First-principles data

With hybrid DFT (HSE06), we obtain for the (110) surface of MgGa2GeN4 in I-42m (ending in MgGeN2 over N, from the bulk band edges) an ionization potential of 6.03 eV.
With hybrid DFT (HSE06), we obtain for AuBiOTe(102) surface in P4/nmm (AuO-terminated, with Te beneath, from the bulk band edges) an ionization potential of 4.74 eV.
Calculations on the (111) surface of La3SbSe6 in Cmc21 (ending in La over Se, from the bulk band edges) with hybrid DFT (HSE06) yield an ionization potential of 5.18 eV.
Calculations on the (10-11) surface of KErTe2 in R-3m (ending in half a plane of K over Te, from the bulk band edges) with r²SCAN+rVV10 (remark: 4f levels left out) yield an ionization potential of 4.39 eV.
Calculations on Nb3ZrO6(21-34) surface in R-3 (terminated by Zr0.5Nb0.5O2 (out of Nb3ZrO6), with Zr0.5Nb2.5O4 (out of Nb3ZrO6) and Nb3ZrO6 beneath, from the bulk band edges) with hybrid DFT (HSE06) yield an ionization potential of 3.82 eV.
With hybrid DFT (HSE06), we obtain for CuK2F4(110) surface in Cmce (F-terminated, with KF beneath, from the bulk band edges) an ionization potential of 7.19 eV.
Calculations on Na2O2(10-11) surface in P-62m (terminated by a half-occupied layer of Na, with Na and O beneath, from the bulk band edges) with DFT (r2SCAN) yield an ionization potential of 2.90 eV.
With DFT (r2SCAN), we obtain for the (100) surface of orthorhombic Sr2Si in Pnma (ending in Sr over Sr, from the bulk band edges) an ionization potential of 2.25 eV.
Calculations on NbTiAlO6(100) surface in P42nm (terminated by 3 O, with AlTiNb beneath, from the bulk band edges) with hybrid DFT (HSE06) yield an ionization potential of 8.64 eV.
Calculations on the (110) surface of Ag2Sn3Se4 in C2/m (ending in Sn over AgSe, from the bulk band edges) with hybrid DFT (HSE06) yield an ionization potential of 4.70 eV.
With r²SCAN+rVV10, we obtain for V2Ba3Se8(10-11) surface in R-3m (terminated by a half-occupied layer of Ba, with BaSe beneath, from the bulk band edges) an ionization potential of 4.37 eV.
With DFT (r2SCAN), we obtain for the (110) surface of Cu2HgGeSeS3 in Cm (ending in half a plane of Hg over S, from the bulk band edges) an ionization potential of 5.06 eV.